Calculated properties

According to r²SCAN, RbLiRuF₆ (P312, trigonal) has an E_f of -2.56 eV atom⁻¹.